First-principles data

1. wurtzite ZnO with Mg on 50% of the cation sites, (0001) film at +2% biaxial strain, one quasi-random Zn24Mg24O48 cell: r2SCAN+rVV10 mean Born effective charge of Zn, ⊥ c 2.00 e, mean transverse (Born) effective charge Z*T of Zn for displacement and polarization along c 2.03 e, mean Born effective charge of Mg, ⊥ c 1.87 e, mean transverse (Born) effective charge Z*T of Mg for displacement and polarization along c 1.99 e, mean Born effective charge of O, ⊥ c -1.94 e, mean transverse (Born) effective charge Z*T of O for displacement and polarization along c -2.01 e
2. wurtzite ZnO with Cd on 25% of the cation sites, (0001) film at -1% biaxial strain, one quasi-random Zn36Cd12O48 cell: r2SCAN+rVV10 mean Born effective charge of Zn, ⊥ c 2.13 e, mean transverse (Born) effective charge Z*T of Zn for displacement and polarization along c 2.18 e, mean Born effective charge of Cd, ⊥ c 2.22 e, mean transverse (Born) effective charge Z*T of Cd for displacement and polarization along c 2.30 e, mean Born effective charge of O, ⊥ c -2.15 e, mean transverse (Born) effective charge Z*T of O for displacement and polarization along c -2.21 e
3. wurtzite ZnO with Be on 16.7% of the cation sites, stress-free, one quasi-random Zn40Be8O48 cell: r2SCAN+rVV10 mean Born effective charge of Zn, ⊥ c 2.05 e, mean transverse (Born) effective charge Z*T of Zn for displacement and polarization along c 2.11 e, mean Born effective charge of Be, ⊥ c 1.95 e, mean transverse (Born) effective charge Z*T of Be for displacement and polarization along c 1.97 e, mean Born effective charge of O, ⊥ c -2.03 e, mean transverse (Born) effective charge Z*T of O for displacement and polarization along c -2.09 e
4. wurtzite ZnO with Li on 4.17% of the cation sites and In on 4.17% of the cation sites, stress-free, one quasi-random Zn44Li2In2O48 cell: r2SCAN+rVV10 mean Born effective charge of Zn, ⊥ c 2.09 e, mean transverse (Born) effective charge Z*T of Zn for displacement and polarization along c 2.13 e, mean Born effective charge of Li, ⊥ c 1.04 e, mean transverse (Born) effective charge Z*T of Li for displacement and polarization along c 1.07 e, mean Born effective charge of In, ⊥ c 2.90 e, mean transverse (Born) effective charge Z*T of In for displacement and polarization along c 3.01 e
5. ZnO (wurtzite), Mg content 33.3% of cation sites, stress-free, one quasi-random Zn32Mg16O48 cell: r2SCAN+rVV10 mean Born effective charge of Zn, ⊥ c 2.01 e, mean transverse (Born) effective charge Z*T of Zn for displacement and polarization along c 2.06 e, mean Born effective charge of Mg, ⊥ c 1.89 e, mean transverse (Born) effective charge Z*T of Mg for displacement and polarization along c 1.97 e, mean Born effective charge of O, ⊥ c -1.97 e, mean transverse (Born) effective charge Z*T of O for displacement and polarization along c -2.03 e
6. wurtzite ZnO with Ca on 8.33% of the cation sites, (0001) film at +3% biaxial strain, one quasi-random Zn44Ca4O48 cell: r2SCAN+rVV10 mean Born effective charge of Zn, ⊥ c 2.11 e, mean transverse (Born) effective charge Z*T of Zn for displacement and polarization along c 2.11 e, mean Born effective charge of Ca, ⊥ c 2.23 e, mean transverse (Born) effective charge Z*T of Ca for displacement and polarization along c 2.42 e, mean Born effective charge of O, ⊥ c -2.12 e, mean transverse (Born) effective charge Z*T of O for displacement and polarization along c -2.13 e
7. t-ZrO2:Zn (P42/nmc) with 3.12% Zn on the cation sublattice and 1.56% charge-compensating V_O on the O sublattice, clamped to the polar phase's (111) plane at +2% biaxial strain, in its own lowest orientation, one quasi-random Zr31ZnO63 cell: r2SCAN+rVV10 (remark: the tetragonal cell is distorted, and is tetragonal only on average) mean BEC of Zn 2.32 e, mean BEC of Zr 5.36 e, mean BEC of O -2.67 e
8. ZnO (wurtzite), Mg content 16.7% of cation sites, (0001) film at -2% biaxial strain, one quasi-random Zn40Mg8O48 cell: r2SCAN+rVV10 mean Born effective charge of Zn, ⊥ c 2.02 e, mean transverse (Born) effective charge Z*T of Zn for displacement and polarization along c 2.12 e, mean Born effective charge of Mg, ⊥ c 1.91 e, mean transverse (Born) effective charge Z*T of Mg for displacement and polarization along c 1.95 e, mean Born effective charge of O, ⊥ c -2.00 e, mean transverse (Born) effective charge Z*T of O for displacement and polarization along c -2.09 e